Simulation summary

When Li3ReO4 (Imm2) is calculated with r2SCAN, the electron effective mass m* is 2.08 m0.
We ran rev-vdW-DF2 on Sb2SSe2 (C2/m) (under 0.5 GPa pressure) and found that its electron effective mass m* is 0.15 m0.
We ran PBEsol on Ba3GeSe4 (P4/mmm) (on the lattice of Ba3GeS4) and found that its electron effective mass m* is 0.20 m0.
We ran TASK on PbZn2Se2Te (P3m1) and found that its electron effective mass m* is 0.90 m0.
We ran MN12-SX on Ca2Al2Se5 (P-3m1) and found that its electron effective mass m* is 0.24 m0.
We ran HISS on Sn2ZrSSe5 (P3m1) and found that its electron effective mass m* is 0.42 m0.
When Ca3GeO5 (P-43m) (biaxially strained by -1.5% in the (001) plane) is calculated with PBEsol, the electron effective mass m* is 0.42 m0.
We ran HSE06 on Ba2SrMgS4 (P2/m) and found that its electron effective mass m* is 0.45 m0.
We ran rev-vdW-DF2 on HfSeHBr (R3m) and found that its electron effective mass m* is 0.61 m0.
When In2Al5As4P3 (R3m) is calculated with r2SCAN, the electron effective mass m* is 0.35 m0.
When PbCdSe2 (I-42d) is calculated with r2SCAN, the electron effective mass m* is 0.48 m0.
We ran rev-vdW-DF2 on W2MoS4Te2 (Cm) ([010] axis strained uniaxially by +1%) (remark: doubtful) and found that its electron effective mass m* is 0.66 m0.
We ran HSE06 on Mg2ZnHgSSe3 (Pm) (at 4 GPa) and found that its electron effective mass m* is 0.15 m0.
We ran SCAN on Mg2Y2O5 (P6_3/mmc) and found that its electron effective mass m* is 0.45 m0.
When 1T-Sc2CCl2 (P-3m1) is calculated with LDA, the electron effective mass m* is 0.44 m0.
We ran PBEsol on Pb2Zn3Se3Te2 (R3m) (at 1 GPa) and found that its electron effective mass m* is 0.55 m0.
When ZnSc2SnN4 (Pm) (cell parameters taken from ZnGa2SnN4) is calculated with PBEsol, the electron effective mass m* is 0.24 m0.
We ran GLLB-SC on PbZnSSe (P6_3mc) and found that its electron effective mass m* is 0.46 m0.
When SnSi4O9 (C2) (under 4.5 GPa pressure) is calculated with HSE06 (remark: doubtful), the electron effective mass m* is 1.35 m0.
When InAsS4 (I-4) is calculated with HISS+SOC, the electron effective mass m* is 0.82 m0.
We ran r2SCAN on YNbO4 (I4_1/amd) and found that its electron effective mass m* is 1.03 m0.
We ran GFN1-xTB (tight binding) on 3R-WS2 (remark: doubtful: it relaxed to a cell whose proportions differ from the given one's by over 8%) and found that its electron effective mass m* is 0.87 m0.
We ran BLYP on anatase TiO2 (applied [001]–[100] shear of +1.12%) and found that its electron effective mass m* is 0.61 m0. In the lab, unstrained TiO2 (anatase, I41/amd) shows an electron mass of 1 m_e (approximate).
We ran PBEsol on β-cristobalite SiO2 (I-42d) (applied [100]–[001] shear of +6.75%) and found that its electron effective mass m* is 0.55 m0. When SiO2 (amorphous) is measured, the electron mass is 0.5 m_e (film, tunnelling effective mass, thermally grown thin oxide, Fowler-Nordheim tunnelling).
We ran AM05 on AgCuBi2O2Se2 (P-4m2) (remark: doubtful: the gap is so narrow that the bands may be inverted) and found that its electron effective mass m* is 0.11 m0.
We ran HSE06 on HfO2 (Pmn2_1) (applied [100]–[010] shear of +1.12%) (remark: doubtful) and found that its electron effective mass m* is 1.05 m0.
We ran HSE06+D3(BJ) on C4H20B4Br2N2O6 (P-1) (under 3 GPa pressure) (remark: doubtful) and found that its electron effective mass m* is 8.57 m0.
We ran mBJ on H4MnO2Cl2 (C2/m) ([001] axis strained uniaxially by -1.5%) (remark: not the ground state; doubtful: the differences between the cells may be largely numerical noise or rounding) and found that its electron effective mass m* is 2.48 m0.
We ran SG4 on KLi2IrH6 (P-3m1) and found that its electron effective mass m* is 0.56 m0.
We ran r2SCAN on SeF6 (Im-3m) (at 6 GPa) and found that its electron effective mass m* is 0.77 m0.
When K2PbSnGeS4 (Cm) is calculated with r2SCAN, the electron effective mass m* is 0.43 m0.
We ran PBEsol+SOC on Cs2NaScCl6 double perovskite (Fm-3m) (on the lattice of Cs2NaTbCl6) (remark: doubtful) and found that its electron effective mass m* is 3.16 m0.